Calculated properties

1. amorphous indium gallium oxide with an atomic In:Ga ratio of 1:1, In atom (bonded to 6 O; to 5 O without the defect; 2.70 Å from the defect) at interstitial H (charge +1; as a hydroxyl; nearest metals In at 2.7 Å, Ga at 2.7 Å, In at 2.7 Å, Ga at 2.8 Å and In at 2.9 Å): DFT-r2SCAN (remark: not checked against measurements; a learned potential made the glass; includes a lasting rearrangement of the glass; without the cell's charged background, about 0.2 eV higher per unit of positive charge; with the core hole its sign may differ) ΔE_B(In 1s, initial state) with respect to the pristine-film In average 0.10 eV, In 1s binding energy shift without final-state effects, relative to the same atom in the absence of the defect 0.25 eV
2. aqueous-phase reaction between H₂O₂ and GeH(GeH₃)₃ forming H₂O and GeH(GeH₃)₂(OGeH₃), in pure water, 1 M undissociated molecules, continuum solvation only: r²SCAN-D4/SMD//B3LYP-D4 (remark: checked against only a few measurements) ΔG_rxn at 25 °C -328.9 kJ mol⁻¹